NbNi8, (100) film, about 11 Å thick ({110} on the underlying cubic axes), with Co for the outermost Ni by DFT-PBEsol => average nearest-neighbor distance 2.425 Å, thickness between the outermost atoms 9.913 Å, first-neighbor distance from a substitutional site to the film's host atoms 2.319 Å
(10-11)-oriented rhombohedral Cu4BaP2 surface (R-3m, no. 166), 3.4-Å-thick slab by DFT-r2SCAN => average nearest-neighbor distance 2.340 Å, film thickness t from the outermost nuclear positions 3.068 Å, shortest interatomic distance 2.141 Å
(101)-oriented tetragonal Mn3Si4 surface (I4/mmm, no. 139), 8.5-Å-thick slab by DFT-r2SCAN => average nearest-neighbor distance 2.371 Å, film thickness t from the outermost nuclear positions 8.161 Å, shortest interatomic distance 2.309 Å
(001)-oriented monoclinic Zn4Au2Zr3 surface (C2/m, no. 12), 7.0-Å-thick slab by DFT-r2SCAN => average nearest-neighbor distance 2.667 Å, film thickness t from the outermost nuclear positions 5.231 Å, shortest interatomic distance 2.559 Å
(101)-oriented tetragonal FeV4Ge3 surface (I4/mcm, no. 140), 8.5-Å-thick slab by DFT-r2SCAN (remark: doubtful) => average nearest-neighbor distance 2.478 Å, film thickness t from the outermost nuclear positions 7.184 Å, shortest interatomic distance 2.424 Å
(110)-oriented tetragonal ordered Zr0.8Ti0.2In surface (P4/mmm, no. 123), 6.5-Å-thick slab by DFT-r2SCAN => average nearest-neighbor distance 3.057 Å, film thickness t from the outermost nuclear positions 4.676 Å, shortest interatomic distance 2.871 Å
(10-10)-oriented trigonal Cu2Ni2Co surface (P-3m1, no. 164), 8.6-Å-thick slab by DFT-r2SCAN => average nearest-neighbor distance 2.419 Å, film thickness t from the outermost nuclear positions 7.736 Å, shortest interatomic distance 2.371 Å
monoclinic SnHf2S5Se (Cm, no. 8), freestanding sheet, N = 2 layers by r²SCAN+D3(BJ) => average nearest-neighbor distance 2.551 Å, thickness between the outermost atoms 9.224 Å, avg. interlayer spacing 6.032 Å